First-principles data

r2SCAN gives the Ga_Si-As_Si associate in alpha-quartz silica (P3221, #154) (charge 0, atom: O with 1 As at 1.65 Å and 1 Ga at 1.89 Å, 1.6 Å from the defect) a net Bader charge on O in the ground state of -1.15 e and a Δq_Bader(O) relative to the pristine bulk of 0.48 e.